Calculated properties

A Cl atom (bonded to Hf; 4.6 Å above the adsorbate-free surface's top heavy atom) of intact adsorbed HfCl4 on α-quartz SiO$_{2}$(10$\bar{1}$0) with 7.6 vicinal silanols per nm² (at a coverage of 0.76/nm²) was studied in HSE06 ΔSCF on r²SCAN+rVV10 geometries (remark: its lab check passed, but had no case like this), where its Cl 2p3/2 BE (vs. E$_{vac}$ of the adsorbate-free surface, one-point calibration to experiment) equals 204.55 eV.